DFT results

monoclinic IrRb4O4 (010) surface (C2/m), film 6.5 angstroms in thickness by DFT (LDA) (remark: doubtful: it includes the strain energy of another functional's geometry) → surface energy 0.58 J/m2
monoclinic GaZnAgSe3 (Cm), neutral zinc antisite on the gallium site, 36-atom supercell, elemental reference states by SevenNet-l3i5 (machine-learned potential) → formation energy 0.29 eV
MnCu3Al4 (P4/mmm) by DFT (r2SCAN) → formation energy -0.24 eV/atom
BaEuH2Cl2 (Imma) by hybrid DFT (HSE06) → calculated band gap 2.73 eV
Ti3C2O (C2/m) by PBEsol+DMFT → calculated band gap 0.00 eV
triclinic ZrHf2Sc8 (P-1), niobium substitutional on scandium (next to 2 Hf, 9 Sc and 1 Zr), 1 in every 24 substituted by MACE-MPA-0 (machine-learned potential) → substitution energy 0.23 eV
trigonal IrNiKCl6 (P312) by HLE16 → largest spin moment on one atom 1.374 μB
LaMn2SiN (Cmcm) by r2SCAN+SOC (remark: not the ground state) → density of states within about 0.2 eV of the Fermi level 0.764 states/eV per atom, largest spin moment on one atom 2.348 μB, largest orbital moment on one atom, in size 0.016 μB
monoclinic Ga5P4Sb (Cm), cadmium substitutional on gallium (site 3 of 5), 1 in every 15 substituted by DFT (r2SCAN) → lattice constant a 13.22 Å, lattice constant b 3.885 Å, lattice constant c 9.789 Å, mean distance from the doped site to its 4 nearest neighbours 2.615 Å, change in volume per atom 0.906 %
orthorhombic SnAlCuAg2 (Fmm2) by r2SCAN+D3(BJ) → density of states within about 0.4 eV of the Fermi level 0.342 states/eV per atom
tetragonal CuBaPS4 (I-4) by DFT-PBEsol (remark: without LO-TO splitting) → highest zone-center phonon 511 cm-1
trigonal SnHf2Pb3O9 (P3m1), neutral vacancy on the hafnium sublattice (site 1 of 2), 30-atom supercell, elemental reference states by SCAN+rVV10 (remark: doubtful: it includes the strain energy of another functional's geometry) → formation energy 16.52 eV
YScFe2CGe2 (Cm), neutral Y interstitial, 28-atom cell, from the pure elements by DFT (LDA) (remark: doubtful: it includes the strain energy of another functional's geometry) → formation energy 2.83 eV
orthorhombic In2AlCo3Ir3Hf3 (Imm2) by SevenNet-0 (machine-learned potential) → shear modulus (Hill average) 25.57 GPa, Young's modulus (Hill average) 73.22 GPa, highest zone-centre vibration of the computed cell 272.6 cm⁻¹, energy of mixing from HfIrCoAl and HfIrCoIn in the F-43m structure -5.430 meV/atom, Poisson's ratio (Hill average) 0.432, longitudinal speed of sound in a polycrystal 3.993 km/s
CuHg2BS4 (I-4) by DFT-PBEsol → calculated widest gap near the Fermi level 0.265 eV, calculated gap between filled and empty levels 0.265 eV
hexagonal lanthanum(III) bromide (P63/m), selenium substitutional on bromine, 1 in every 18 substituted by DFT-PBEsol → substitution energy 2.38 eV
SrMg2AuGa (I4mm) by DFT (r2SCAN) → density of states within about 0.4 eV of the Fermi level 0.556 states/eV per atom
orthorhombic HgCu2GeS4 (Fmm2) by DFT (LDA) (remark: doubtful: the gap is so narrow that the bands may be crossed or inverted) → calculated band gap 0.03 eV [experiment: HgCu2GeS4 (high-temperature orthorhombic, Pmn21): band gap 1.6 eV]
PdPtFe3Mn, thin film exposing the (110) face, thickness ≈ 8 Å, indices referred to the ordered cell by HSE12 → calculated band gap 0.00 eV
H4FeO2Br2 (C2/m), Cr substituting for Fe, 1 in 5 by M06-SX (remark: doubtful) → calculated widest gap near the Fermi level 3.891 eV
tetragonal Ni4Co2FeMn (P-4m2), molybdenum substitutional on manganese, 1 in every 4 substituted by DFT (r2SCAN) → density of states within about 0.4 eV of the Fermi level 0.687 states/eV per atom, spin polarisation near the Fermi level -35.94 %, net spin moment of the cell 44.47 μB, largest spin moment on one atom 3.573 μB
TaNb5As2P4 (Cm), neutral As vacancy (site 2 of 2), 36-atom cell, from the pure elements by DFT (r2SCAN) → formation energy 4.04 eV
tetragonal GaYSr (P4/nmm) by hybrid DFT (HSE06) → density of states within about 0.4 eV of the Fermi level 0.290 states/eV per atom
orthorhombic Zn2Fe (001) surface (Cmcm), film 4.2 angstroms in thickness by DFT-PBEsol → surface energy 1.44 J/m2
RhIn2 (Fm-3m), (111) surface, 14.5 Å film by hybrid DFT (HSE06) → calculated band gap 0.00 eV
orthorhombic AlCo8NbTi2 (Fmmm) by SevenNet-0 (machine-learned potential) → bulk modulus 176 GPa
tetragonal Cu3Pd (100) surface (I4/mmm), film 9.2 angstroms in thickness by DFT (LDA) (remark: doubtful: it includes the strain energy of another functional's geometry) → surface energy 1.98 J/m2
orthorhombic Ge3Si2C3 (Fmm2), neutral germanium antisite on the silicon site, 64-atom supercell, elemental reference states by DFT (r2SCAN) (remark: doubtful: the cell isn't fully relaxed) → formation energy 0.86 eV
monoclinic HgSn2MgTe4 (P2/m) by vdW-DF3-opt1 → density of states within about 0.4 eV of the Fermi level 0.316 states/eV per atom
orthorhombic TiGaAlO5 (Cmc21) by DFT (r2SCAN) → volume 10.7 Å³/atom
monoclinic GaAl2Ir2La2 (C2/m) by optB88-vdW → density of states within about 0.4 eV of the Fermi level 0.631 states/eV per atom, energy of mixing from La2Ir2Al3 and La2Ir2Ga3 in the C2/m structure 7.869 meV/atom
tetragonal titanium trialuminide (TiAl3) (I4/mmm), platinum substitutional on aluminum (site 4 of 5), 8.33% Pt-doped by optB86b-vdW → density of states within about 0.4 eV of the Fermi level 0.529 states/eV per atom